Computed values

Within r²SCAN, BaCu2F6 (space group #11) is found to have an elastic constant (C44) of 28.1 GPa, an elastic constant (C55) of 23.2 GPa, an elastic constant (C66) of 23.7 GPa, an elastic constant (C15) of 3.1 GPa, an elastic constant (C25) of 7.3 GPa and an elastic constant (C35) of 1.6 GPa. CsLi2(OH)3 (space group #11) was studied in r²SCAN, where its formation energy equals -1.6 eV per atom.